DFT-r2SCAN gives ZrCuGa (space group No. 194) an interband ε2 (3 eV) of 12 and an interband ε2 (5 eV) of 12.

DFT-r2SCAN predicts that YZrP (space group No. 139) has a states at the Fermi level of 0.68 per eV per atom.

DFT-r2SCAN predicts that YRhSb (space group Pnma) has a formation energy of -1.12 eV per atom.

r2SCAN shifted to the HSE06 gap gives Ba2CrTaS6 (space group No. 166) a refractive index at long wavelengths of 2.97, an electronic permittivity of 8.83, a refractive index at 589 nm of 3.94, a birefringence at long wavelengths of 0.150, a birefringence at 589 nm of 0.382 and an onset of direct absorption at 1 per μm of 1.77 eV.

DFT-r2SCAN gives ZrTiCS (space group No. 186) a unscreened plasma energy of free electrons of 2.90 eV, a least unscreened plasma energy over polarisations of 2.25 eV, a lowest plasmon of 21.16 eV, a sunlight absorbed by an opaque piece of 48 %, a daylight through a 10 nm film of 39 % and a width of hyperbolic range of 0.00 eV.

DFT-r2SCAN gives Co2Zr3B2N3 (space group No. 139) a magnetic moment of 0.00 μB per atom.

DFT-r2SCAN gives TlErF4 (space group Cmcm) a mean Bader basin volume (Tl) of 31.8 Å³, a mean Bader basin volume (Er) of 12.6 Å³ and a mean Bader basin volume (F) of 17.2 Å³.

r2SCAN+rVV10 gives Y5Sn2Sb2 (space group No. 64) a resistivity times mean free path along worst axis of 92.9 ×10⁻¹⁶ Ω m² and a spin polarisation of current of 22 %.